formula	space group	case	functional	remark	result
cleavage of hydrogen from surface-bound CHNH2, with CHNH and H both staying adsorbed, on tetragonal WSi2(112) terminated by silicon	-	-	rev-vdW-DF2	-	stretched N-H bond length in the TS geometry (bond breaking) 1.45 Å; rigid-slab imaginary frequency at the first-order saddle point, given as a positive number 1234 cm⁻¹; net Bader charge of the adsorbate at the transition state -0.53 e; ZPVE correction to the forward barrier height -0.20 eV
AlN(0001) with 0.75 ML NH2 + 0.25 ML NH3 on the surface Al atoms	-	reaction Mo(cht)(CO)3 → Mo(cht)(CO)2* + CO (Mo(cht)(CO)3 = tricarbonyl(cycloheptatriene)molybdenum), 1.00 nm² surface unit cell, gas-phase pressure of 10 Pa	transition-state theory on rev-vdW-DF2//r2SCAN+rVV10	this method missed its lab check on sticking probabilities; the polar slab has an unscreened field	Arrhenius activation energy of the surface reaction starting from the adsorbed state at 250 °C 1.76 eV; log10 of the forward rate constant from the adsorbed state (s⁻¹) at 250 °C -4.2; log10 of the reverse rate constant in s⁻¹ at 250 °C 7.4; base-10 logarithm of the reactive sticking coefficient, 250 °C -17.2
α-cristobalite SiO2(101) with 4.9 single silanols per nm²	-	N atom (in C4H12N2Si; bonded to 2 C and Si; N-C 1.45 Å, N-Si 1.69 Å) of the adsorbed product of the step O-SiH(NMe2)2* + H → O-SiH(NMe2)(NMeCH2)* + H2 (earlier: SiH(NMe2)3 binds at O-H and loses NMe2 as HNMe2), coverage 0.61 per nm²	r2SCAN ΔSCF on r2SCAN+rVV10 geometries	not checked against measurements; the product may have lower forms	N 1s core-level shift relative to N bonded to 2 C and Si in gas-phase SiH(NMe2)3 0.37 eV; initial-state N 1s CLS (ref.: N bonded to 2 C and Si in gas-phase TDMAS, SiH(NMe2)3) 0.92 eV; final-state (screening) part of the N 1s shift (relative to N bonded to 2 C and Si in gaseous SiH(NMe2)3) -0.55 eV
α-PbO2-type TiO2 with 1 Be for Ti and 1 W for Ti in 8 formula units	-	lowest arrangement found, stress-free	HSE06 on r2SCAN+rVV10 geometries	the same calculation in r2SCAN+rVV10 missed its lab check; the rutile cell is partly reconstructed; the α-PbO2-type cell is partly reconstructed; these methods wrongly put other TiO2 phases below rutile; the α-PbO2-type cell's phonons weren't tested	total energy referenced to the rutile polymorph 2.7 meV per formula unit
the gas-phase reaction ReCp(CO)2(OH2) → ReCp(CO)2 + H2O	-	-	r2SCAN-D4//PBE0-D3(BJ)	not checked against measurements	DH_298 (bond dissociation enthalpy) 100.5 kJ/mol
180° domain wall on the (10-10) plane in wurtzite MgS	-	zigzag IDB* between domains of opposite polarity	RPA@r2SCAN on r2SCAN+rVV10 geometries	not checked against measurements; in a short cell, with convergence untested	domain wall energy 89 mJ/m²; barrier to domain-wall propagation by one step, whole wall moving together 200.0 mJ/m²
HfO2/SiO2 gate stack on Si(110)	-	Si atom (bonded to 4 O at 1.60 to 1.64 Å; 4.0 Å from the defect's centre; 1.4 Å into the amorphous SiO2 from the Si/SiO2 interface at the channel's upper face) at a Si dangling bond (backed by three Si, a centre of the Pb family) (charge 0; spin moment 1 μB; 0.9 Å into the Si from the Si/SiO2 interface at the channel's upper face) in a stack	PBEsol ΔSCF on HSE06 geometries	atoms' shifts narrowly missed their lab check; one small model of the interface; the frozen core made Si's shifts 12% too large in test molecules; includes this model's interface dipole	ΔE_init(Si 2p) relative to the mean binding energy inside the defect-free Si 1.12 eV; Si 2p BE shift due to core-hole screening, relative to the mean line inside the Si in the absence of the defect 1.67 eV
gallium arsenide (GaAs)	F-43m	γ-line for a rigid shift of 1/2[1-10] on the (111) plane, shuffle set, p = 10×10²⁰ cm⁻³	PBEsol on r2SCAN geometries	not checked against measurements	γ_usf, relaxed parallel as well as perpendicular to the slip plane 1022 mJ/m²